Simulation summary

Calculations on the reaction iPr-amd* → CH3CH(CH3)NC(CH3)NC(CH3)CH3* + H* on Cu(111) (iPr-amd: N,N'-diisopropylacetamidinate) with harmonic transition-state theory on r2SCAN+rVV10//rev-vdW-DF2 (remark: the same calculation in rev-vdW-DF2 missed its lab check on barriers) yield a log10 of the forward rate constant in s⁻¹ (200 °C) of 3.3, a log10 of the forward rate constant in s⁻¹ (300 °C) of 5.0, a log10 of the forward rate constant in s⁻¹ (400 °C) of 6.2 and a log10 of the backward rate constant in s⁻¹ (300 °C, per site at unit coverages) of 8.3. Calculations on the Rh(CH$_{2}$CHCH$_{2}$)(CO)* fragmentation step giving Rh(CO)* + CH$_{2}$CHCH$_{2}$* on an Rh(111) slab with harmonic transition-state theory on optB88-vdW//rev-vdW-DF2 (remark: the same calculation in rev-vdW-DF2 missed its lab check on barriers; DFT didn't follow the whole path) yield a log10 of the forward rate constant in s⁻¹ (200 °C) of 10.2, a log10 of the forward rate constant in s⁻¹ (300 °C) of 10.6, a log10 of the forward rate constant in s⁻¹ (400 °C) of 10.9 and a log10 of the backward rate constant in s⁻¹ (300 °C, per site at unit coverages) of 11.6. With harmonic transition-state theory on r2SCAN+rVV10//rev-vdW-DF2, we obtain for breakdown of CCHC already adsorbed on ruthenium (0001) into CHC* and adsorbed C (remark: the same calculation in rev-vdW-DF2 missed its lab check on barriers) a log10 of the forward rate constant in s⁻¹ (200 °C) of 4.7, a log10 of the forward rate constant in s⁻¹ (300 °C) of 6.3, a log10 of the forward rate constant in s⁻¹ (400 °C) of 7.4 and a log10 of the backward rate constant in s⁻¹ (300 °C, per site at unit coverages) of 1.4. With harmonic transition-state theory on RPBE//rev-vdW-DF2, we obtain for the reaction Ti(CH3)Cl3* + Si* → Ti(CH3)Cl2* + SiCl* on Si-terminated C54-TiSi2(111) (remark: the surface itself rearranges; the barrier may be too low, as DFT didn't follow the whole path) a log10 of the forward rate constant in s⁻¹ (200 °C, per site at unit coverages) of 5.2, a log10 of the forward rate constant in s⁻¹ (300 °C, per site at unit coverages) of 6.4 and a log10 of the forward rate constant in s⁻¹ (400 °C, per site at unit coverages) of 7.3. With harmonic transition-state theory on rev-vdW-DF2, we obtain for the decomposition of surface-bound HCOOH to surface-bound HCOO and H on Mo(110) with 7.1 coadsorbed F atoms per nm² (simulation cell of 1.12 nm² in the surface plane) (remark: this method missed its lab check on clean surfaces' barriers; the layer rearranges into a higher form than its reference, and a lower one may exist; further bonds break past the saddle) a log10 of the forward rate constant in s⁻¹ (200 °C) of 7.3, a log10 of the forward rate constant in s⁻¹ (300 °C) of 8.4, a log10 of the forward rate constant in s⁻¹ (400 °C) of 9.1 and a log10 of the backward rate constant in s⁻¹ (300 °C, per site at unit coverages) of 0.5. Calculations on H atom transfer from adsorbed CH$_{3}$CHO to the Al-terminated RuAl(100) surface, leaving CH$_{3}$CO* with harmonic transition-state theory on optB88-vdW//rev-vdW-DF2 (remark: the same calculation in rev-vdW-DF2 missed its lab check on barriers) yield a log10 of the forward rate constant in s⁻¹ (200 °C) of 6.6, a log10 of the forward rate constant in s⁻¹ (300 °C) of 7.7, a log10 of the forward rate constant in s⁻¹ (400 °C) of 8.5, a log10 of the backward rate constant in s⁻¹ (300 °C, per site at unit coverages) of 9.2 and a log10 of the reaction probability per collision from the gas (300 °C) of 0.0. Calculations on the elementary step *SiI$_{2}$N(C(CH$_{3}$)(NCH(CH$_{3}$)$_{2}$))(CH(CH$_{3}$)$_{2}$) → *SiI$_{2}$ + *iPr-amd on the Si termination of NiSi$_{2}$(111) (iPr-amd: N,N'-diisopropylacetamidinate) with harmonic transition-state theory on r2SCAN+rVV10//rev-vdW-DF2 (remark: the same calculation in rev-vdW-DF2 missed its lab check on barriers; a reactant or product has no intact minimum; further bonds break past the saddle) yield a log10 of the forward rate constant in s⁻¹ (200 °C) of 4.4, a log10 of the forward rate constant in s⁻¹ (300 °C) of 6.0 and a log10 of the forward rate constant in s⁻¹ (400 °C) of 7.1. With harmonic transition-state theory on r2SCAN+rVV10//rev-vdW-DF2, we obtain for the reaction acac* + CH3CH2OH* → Hacac* + CH3CH2O* on Co(0001) (Hacac: acetylacetone (enol), acac: acetylacetonate) (remark: the same calculation in rev-vdW-DF2 missed its lab check on barriers) a log10 of the forward rate constant in s⁻¹ (200 °C, per site at unit coverages) of 11.3, a log10 of the forward rate constant in s⁻¹ (300 °C, per site at unit coverages) of 11.4, a log10 of the forward rate constant in s⁻¹ (400 °C, per site at unit coverages) of 11.5 and a log10 of the backward rate constant in s⁻¹ (300 °C, per site at unit coverages) of 11.0.